Computed values

With r2SCAN+rVV10, we obtain for P42/nmc tetragonal Hf₀.₅Zr₀.₅O₂ containing 6.25% titanium on the metal sites (in-plane cell vectors of the polar phase's (001) plane scaled by -2% biaxial strain, own orientation of lowest energy, one special quasi-random Hf₁₅Zr₁₅Ti₂O₆₄ cell) a mean q_B(Ti) of 2.33 e, a mean q_B(Hf) of 2.74 e, a mean q_B(Zr) of 2.70 e and a mean q_B(O) of -1.35 e. Calculations on a N-on-O substitution in zircon-type hafnium silicate (global-minimum configuration found for each charge state) with hybrid DFT (HSE06) (remark: the supercell may bias an open shell's anisotropy; not checked against measurements) yield a ΔE_f (q = 0) at a hydrostatic volume change ΔV/V_0 = -1.5% of 57 meV, a ΔE_f (q = 0) at a hydrostatic volume change ΔV/V_0 = +1.5% of -55 meV, a formation enthalpy change of the defect in charge state 0 with -2% equibiaxial strain in the (001) plane of 98 meV, a formation enthalpy change of the defect in charge state 0 with +2% equibiaxial strain in the (001) plane of -76 meV, a strain-induced shift in formation energy for the lowest-energy defect orientation, uniaxial stress along [100], -1% strain, q = 0 of -3 meV and a strain-induced shift in formation energy for the lowest-energy defect orientation, uniaxial stress along [100], +1% strain, q = 0 of -44 meV. Calculations on the conversion of adsorbed H₂O and adsorbed iodine into adsorbed HI and adsorbed OH on Al/Rh-terminated RhAl(110) with optB88-vdW//rev-vdW-DF2 (remark: not checked against measurements) yield a reaction energy relative to isolated adsorbed species, without coadsorbate interactions of 1.14 eV. With ωB97M-V/SMD//B3LYP-D4, we obtain for the aqueous cleavage of the Si-Si bond of SiH2-Si on an edge of a ten-atom cage cut from silicon and capped with H, as on a (100) face (a cluster model of silicon) by OH⁻ (3 further explicit waters, etchant at 1 mol/L, associative path) (remark: this method missed its lab check) a complexation free energy at 25 °C (reactant complex minus separated reactants) of 28.6 kJ mol⁻¹, a relative Gibbs energy of TS1 (Si-O formation, 25 °C, separated reactants taken as zero) of 50.3 kJ mol⁻¹, a Gibbs free energy of the first intermediate (adduct) relative to the separated reactants at 25 °C of 21.3 kJ mol⁻¹, a ΔG(separated reactants → TS2) for Si–Si bond cleavage at 25 °C of 48.5 kJ mol⁻¹, a G_rel of intermediate 2 after bond scission and attachment of a new group to the center (25 °C, reference: separated reactants) of 15.5 kJ mol⁻¹ and a Gibbs free energy of TS3 (H transfer) relative to the separated reactants at 25 °C of 30.0 kJ mol⁻¹. With scalar-relativistic r2SCAN, we obtain for an isolated system of one neutral helium atom and one neutral molybdenum atom (most stable electronic state found) an energy of the next electron configuration found above the lowest at 1.3 Å separation of 0.02 eV, an energy of the next electron configuration found above the lowest at 1.4 Å separation of 0.11 eV, an energy of the next electron configuration found above the lowest at 1.5 Å separation of 0.42 eV and an energy of the next electron configuration found above the lowest at 1.6 Å separation of 0.68 eV. Calculations on SiH₄ on the bare ruthenium (101̄0) surface (coverage 1.09 per nm², reacted: split into SiH (on Ru) and 3 × H (on Ru), 3 Si-H bonds opened) with rev-vdW-DF2 yield a min. d(Si–Ru), adsorbate Si to surface Ru of 2.43 Å. Calculations on OH⁻-mediated Ge–Si bond scission in the SiGe model cluster Ge(SiH₃)(OH)₂-SiH₃ in water (microsolvated by 3 extra waters, 1 mol/L etchant, associative route) with DLPNO-CCSD(T)/CBS//B3LYP-D4 plus ωB97M-V/SMD solvation (remark: this method missed its lab check) yield a Gibbs free energy of the product complex relative to the separated reactants at 25 °C of -21.3 kJ mol⁻¹. With DFT (r2SCAN), we obtain for interstitial Cu in monoclinic HfO2 [P21/c] (net spin 1 μB at charge +2 and 0 μB at charge +1) a total mass-weighted distortion ΔQ (+2/+1) of 9.18 amu^½ Å and a largest shift in atomic position between the relaxed +2 and +1 charge states of 1.02 Å.